Calculated properties

Compound & Symmetry & System & Theory & Remark & Formation energy [eV atom⁻¹] \\
\hline
KAlSb & C2/m & - & r2SCAN meta-GGA & - & -0.43 \\
CaCoAuSi2 & I-4m2 & - & PET-OMat-S (machine-learned potential) & - & -0.45 \\
NbAsP & Cm & - & DFT (PBEsol) & - & -0.68 \\
La2SeSF2 & P4mm & 1/1 superlattice & SevenNet-l3i5 (machine-learned potential) & - & -3.07 \\
CdHgSeS & R-3m & 4/4 superlattice & PET-OMAD-S (machine-learned potential) & - & -0.28 \\
ZrNi2Si2 & I4/mmm & - & HSE06 hybrid DFT & doubtful: it includes the strain energy of another functional's geometry & -0.88 \\
Zr2Ta2Pt4SiGe3 & Pm & 1/1 superlattice & BEEF-vdW & doubtful: it includes the strain energy of another functional's geometry & -0.70 \\
cubic SrNbO3 & - & - & RPA@r2SCAN & - & -3.02 \\